polar orthorhombic (Pca21) HfO2 with Si on 6.25% of the cation sites, with the dopants filling adjacent cation planes in turn, normal to the polar phase's c axis, stress-free, Hf30Si2O64 cell, single domain, axis 1 the long one and 3 along the polarization as counted from fluorite by LDA (remark: not checked against measurements; uncertain, as one strain is very soft) => piezoelectric tensor component d$_{33}$ -2.1 pm/V, piezoelectric tensor component d$_{31}$ -3.1 pm/V, piezoelectric tensor component d$_{32}$ -1.3 pm/V, piezoelectric tensor component d$_{15}$ -3.5 pm/V, piezoelectric tensor component d$_{24}$ 7.8 pm/V
wz-ZnO with Hf and compensating vacancies on 2.08% and 2.08% of the cation lattice sites, respectively, stress-free, one quasi-random Zn46HfO48 cell, single domain by PBEsol (remark: the same calculation in r2SCAN+rVV10 missed its lab check; the gap is narrow, which makes responses unsure) => piezoelectric tensor component d$_{33}$ 14.5 pm/V, piezoelectric tensor component d$_{31}$ -6.4 pm/V, piezoelectric tensor component d$_{15}$ -13.1 pm/V, d33,f (clamped film, along c) 7.61 pm/V
wurtzite-structure Al$_{0.75}$Sc$_{0.25}$N with 2.08% of its cation sites occupied by Gd, stress-free, one quasi-random Al35Sc12GdN48 cell, single domain by PBEsol (remark: the same calculation in r2SCAN+rVV10 missed its lab check) => piezoelectric tensor component d$_{33}$ 18.3 pm/V, piezoelectric tensor component d$_{31}$ -6.8 pm/V, piezoelectric tensor component d$_{15}$ -3.3 pm/V, d33,f (clamped film, along c) 10.47 pm/V
polar orthorhombic (Pca21) HfO2 with In on 3.12% of the cation sites and Nb on 3.12% of the cation sites, stress-free, one quasi-random Hf30InNbO64 cell, single domain, axis 1 the long one and 3 along the polarization as counted from fluorite by r2SCAN+rVV10 (remark: not checked against measurements) => piezoelectric tensor component d$_{33}$ -2.0 pm/V, piezoelectric tensor component d$_{31}$ -3.1 pm/V, piezoelectric tensor component d$_{32}$ -1.8 pm/V, piezoelectric tensor component d$_{15}$ -2.6 pm/V, piezoelectric tensor component d$_{24}$ 6.7 pm/V, d33,f (clamped film, along c) -3.49 pm/V